Computed values

H_i near the Si$_{3}$N$_{4}$/GaN interface, both polar faces of GaN (5.0 Å from interface 1 into the amorphous Si$_{3}$N$_{4}$ layer, Ga-polar GaN(0001) in contact with a-Si$_{3}$N$_{4}$, +1 charge state bonded to 1 N, -1 charge state bonded to 1 Si) was studied in HISS (remark: one site in one model; its depth differs with its charge; the same calculation in HSE06 missed its lab check), where its (+1/-1) charge transition level above the VBM of GaN equals 3.51 eV.